Computed values

At the HSE06-D3(BJ)//r²SCAN+rVV10 level, the reaction Si3H8(g) + H* → SiH3* + Si2H6(g) (exchange with a surface group; the molecule's Si atom gives one of its own H atoms to the leaving group, and takes the surface's) at a surface Si atom on Si(001)-(2×1):H with a single Ge atom directly beneath the reaction site (surface supercell of 2.36 nm²) (remark: not checked against measurements; a higher saddle may lie on the way; a lower path may exist) shows a barrier height referenced to the adsorbed state of 1.93 eV, an apparent barrier referenced to separated reactants of 1.27 eV, an activation energy of the reverse reaction starting from the adsorbed products of 2.04 eV and an overall reaction barrier, maximum energy rise from any state to a subsequent state, including product desorption of 1.93 eV.

At the rev-vdW-DF2//r²SCAN+rVV10 level, the reaction SiCl4 → SiCl3* + Cl* (opening one of the surface's Si-Si bonds) on H-terminated Si(100)-(2×1), one H per surface dimer atom (supercell area of 1.18 nm²) (remark: r2SCAN+rVV10 missed its lab check on barriers; other bonds change too) shows a surface reaction barrier starting from the adsorbed state of 1.93 eV and a transition-state energy referenced to the reactants at infinite separation of 1.63 eV.

According to rev-vdW-DF2//r²SCAN+rVV10, the reaction C3H9Si* + H2O → C3H10OSi + H* at a full inhibitor layer of (dimethylamino)trimethylsilane (bound by SiMe3(NMe2) + H* → SiC3H9* + C2H7N; 0.7 per nm²) on methylated a-SiO2 representing SiOCH, with surface densities of 2.8 nm⁻² for Si-CH3 and 1.4 nm⁻² for OH (supercell area of 1.45 nm²) (remark: r2SCAN+rVV10 missed its lab check on layers' densities and losses; one patch of a glass that a learned potential made; the slab may have a lower form) has a surface reaction barrier starting from the adsorbed state of 1.35 eV, a transition-state energy referenced to the reactants at infinite separation of 1.06 eV, an energy of the adsorbed products relative to the separated reactants of -0.41 eV, an overall reaction energy, separated reactants to separated products of 0.47 eV and a ΔE_des (gaseous product) of 0.88 eV.

At the ωB97M-V//r²SCAN+rVV10 with a CCSD(T) cluster correction level, the reaction GeH4(g) + Cl* → H* + GeH3Cl(g) (exchange with a surface group; the two bonds swap partners) at a surface Si atom on Cl-terminated Si0.75Ge0.25(001)-(2×1), pseudomorphically strained to Si (−1.0%) (surface supercell of 2.36 nm²) (remark: not checked against measurements; one random arrangement of the alloy) shows a barrier height referenced to the adsorbed state of 1.73 eV, an apparent barrier referenced to separated reactants of 1.59 eV, an activation energy of the reverse reaction starting from the adsorbed products of 1.53 eV and an overall reaction barrier, maximum energy rise from any state to a subsequent state, including product desorption of 1.73 eV.

At the r²SCAN+rVV10 level, the reaction N-AlMe(OiPr)* + NH3 → N-Al(NH2)(OiPr)* + CH4 (co-reactant's ligand exchange; following N-H* + AlMe2(OiPr) → N-AlMe(OiPr)* + CH4; the grafted Al is bonded to one N and two NH2 of the surface) on β-Si3N4(0001) with mixed NH2 (6.0 per nm²) and NH (6.0 per nm²) termination (surface supercell of 1.50 nm²) (remark: this method missed its lab check on barriers; a lower path may exist) shows a barrier height referenced to the adsorbed state of 1.13 eV, an apparent barrier referenced to separated reactants of 0.76 eV, a reverse barrier from an intermediate of 1.92 eV and an overall reaction barrier, maximum energy rise from any state to a subsequent state, including product desorption of 1.13 eV.

At the ωB97M-V//r²SCAN+rVV10 level, the reaction Hf(NMe2)4 → HfC8H24N4(H)* (in which the surface's O-H bond parts, with what it took from the surface in brackets; Hf(NMe2)4 = tetrakis(dimethylamido)hafnium) at a full inhibitor layer of 1,3-dimethylimidazol-2-ylidene (bound by IMe + H* → C5H9N2*; 0.8 per nm²) on amorphous HfO2 surface bearing 6.7 OH groups per nm² (supercell area of 1.19 nm²) (remark: not checked against measurements; crowded by its periodic images; one patch of a glass that a learned potential made) shows a surface reaction barrier starting from the adsorbed state of 1.13 eV.

According to RPBE//r²SCAN+rVV10, the reaction C4H9S* → C4H9* + S* at a full inhibitor layer of butanethiol (bound by BuSH → C4H9S* + ½ H2; 5.7 per nm²) on bare ruthenium(0001) (supercell area of 1.57 nm²) (remark: r2SCAN+rVV10 missed its lab check on layers' densities and losses) has an energy barrier of 0.88 eV.

At the rev-vdW-DF2//r²SCAN+rVV10 level, the reaction NH3(g) + C2H5* → NH2* + C2H6(g) (exchange with a surface group; the molecule's H atom bonds to the surface group's C atom, and the rest of the molecule stays on the surface) at a surface Ga atom on otherwise clean GaN(11-20) surface (neighbouring N capped by H, 1.14 nm² simulation cell) (remark: not checked against measurements) shows a barrier height referenced to the adsorbed state of 1.75 eV, an apparent barrier referenced to separated reactants of 0.44 eV and an activation energy of the reverse reaction starting from the adsorbed products of 1.24 eV.